Calculated properties

formula & case & theory & remark & result \\
\hline
dissociation of adsorbed N$_{2}$O into adsorbed NO and N on PF$_{3}$-precovered Ru(0001) (2.9 PF$_{3}$ per nm²) & 1.02 nm² surface supercell & optB88-vdW//rev-vdW-DF2 & the same calculation in rev-vdW-DF2 missed its lab check on clean surfaces' barriers & activation barrier from the adsorbed reactant 0.10 eV; reverse activation barrier from the separately adsorbed products 2.21 eV; energy of the transition state relative to the gas-phase reactant -1.07 eV; energy of the transition state less that on the clean surface, both relative to the gas 0.08 eV \\
the reaction HCOOH* → HCOO* + H* on Mo(110) precovered with 1.8 CH2CHCHCH2 per nm² & 1.12 nm² cell & rev-vdW-DF2 & this method missed its lab check on clean surfaces' barriers; the layer has a lower arrangement that the search missed & activation barrier from the adsorbed reactant 0.52 eV; reverse activation barrier from the separately adsorbed products 1.97 eV; energy of the transition state less that on the clean surface, both relative to the gas -0.02 eV \\
the reaction SiH3Cl* → SiH2Cl* + H* on Si-terminated CoSi2(111) precovered with 0.7 iPr-dad per nm² & 1.49 nm² cell, iPr-dad: 1,4-diisopropyl-1,4-diazabutadiene & RPBE//rev-vdW-DF2 & the saddle is mainly another motion than the bond's breaking; DFT didn't follow the whole path; the reactant is unbound in this method, so this means little & activation barrier from the adsorbed reactant 0.38 eV \\
reaction Ir(cod)(Cp)* → Ir(cyclo[CCHCHCHCH])(cod)* + H* on Ir(211) precovered with 7.7 CO per nm² & 1.82 nm² cell, cod: 1,5-cyclooctadiene & RPBE//rev-vdW-DF2 & the saddle has no imaginary mode on a rigid slab; the barrier may be too low, as DFT didn't follow the whole path; the reactant is unbound in this method, so this means little & activation barrier from the adsorbed reactant 1.13 eV \\